{"compound": "Si(111), each top Si atom capped by one Cl, after adsorption of 1.7 Cl nm⁻²", "system": "cell area 1.15 nm²", "method": "r²SCAN+rVV10", "remark": "a rebuilt layer, which a real surface needn't reach; this method missed its lab check on level shifts", "E_HOMO of the slab's top half (vs. vacuum level) [eV]": -6.05, "CBM of the slab's upper half vs. vacuum [eV]": -4.69}
{"compound": "conversion of adsorbed AlH(CH3)2Cl and adsorbed CoCl into adsorbed Al(CH3)2Cl and adsorbed CoHCl on Al/Co-terminated CoAl(110)", "method": "harmonic transition-state theory on RPBE//rev-vdW-DF2", "remark": "the program warned about an electronic state; the path may rise further; only an estimate, as no saddle converged", "log10 k_fwd (s⁻¹ per site, unit coverages) at 200 °C": -1.2, "log10 k_fwd (s⁻¹ per site, unit coverages) at 300 °C": 1.0, "log10 k_fwd (s⁻¹ per site, unit coverages) at 400 °C": 2.5, "log10 of the reverse rate constant in s⁻¹ at 300 °C, per site at unit coverages": 1.0}